{"formula": "vacancy-compensated Ga-doped Hf0.5Zr0.5O2 (monoclinic, P21/c) with 6.25% Ga on cation sites and 1.56% vacancies on O sites", "case": "+3% biaxial strain relative to the polar phase's (111) plane, lowest-energy orientation for this phase, one Hf15Zr15Ga2O63 SQS cell", "xc": "PBEsol", "remark": "not checked against measurements", "calculated band gap (counting any defect levels) [eV]": 3.75}
{"formula": "planar-constrained hexagonal h-GaN with 4.17% of the cations replaced by Ca and 4.17% by Ti", "case": "zero pressure, one Ga44Ca2Ti2N48 SQS", "xc": "r2SCAN", "remark": "the same calculation in HSE06 missed its lab check", "calculated band gap (counting any defect levels) [eV]": 1.88}